{"compound": "Sc2GaSi2", "space_group": "P4/mbm", "method": "HSE06", "remark": "without LO-TO splitting", "top optical phonon [cm-1]": 458}
{"compound": "Pb2SnSe2Te", "space_group": "P3m1", "method": "LDA", "remark": "without LO-TO splitting", "top optical phonon [cm-1]": 154}
{"compound": "CaMg2Al2", "space_group": "I4/mmm", "method": "HSE06", "remark": "without LO-TO splitting", "top optical phonon [cm-1]": 358}
{"compound": "Al4PAs2Sb", "space_group": "Pmm2", "method": "PET-OMAD-S (machine-learned potential)", "remark": "without LO-TO splitting", "top optical phonon [cm-1]": 409}